Simulation summary

At the r²SCAN level, a rhombohedral MnTi3Se6(0001) slab [R-3, no. 148] shows a work function φ of 4.01 eV.

According to r²SCAN, trigonal GaSiO3 [P-31m, no. 162] has a cell volume per atom of 11.5 Å³/atom.

According to r²SCAN, orthorhombic Ba2LaO3 [Immm, no. 71] has a ρ of 6.53 g/cm^3, a decomposition energy (negative if stable) of 60 meV per atom, an E_coh of 5.62 eV atom⁻¹ and a density of states at the Fermi level of 0.27 per eV per atom.

According to phonons alone in r2SCAN, at 300 K, TaMoN [P4/nmm] has an electron MFP at 300 K from r²SCAN of 15.5 nm.

At the r²SCAN level, Mg2Ir2Ge [C2/c] shows a spin polarization P of the electric current (P < 0 for minority spin) of 0.00 %, a minimum directional plasma frequency of 1.26 eV, a maximum directional plasma frequency ωp,max of 2.11 eV, a resistivity–MFP product of 72.9 10⁻¹⁶ Ω m², a ρλ along the best axis of 45.8 10⁻¹⁶ Ω m² and a ρ × λ (worst-case axis) of 119.0 10⁻¹⁶ Ω m².

According to r2SCAN+rVV10, monoclinic Cs2GeTe3 [C2/m, no. 12] has a cell volume per atom of 44.0 Å³/atom.

According to HSE06, defect chalcopyrite ZnGa2S4 has a calculated smallest valence-to-conduction band separation at the same k-point of 3.60 eV.

At the r2SCAN+rVV10 level, monoclinic SnSe3 [P2_1/m, no. 11] shows an E_form of -0.18 eV atom⁻¹.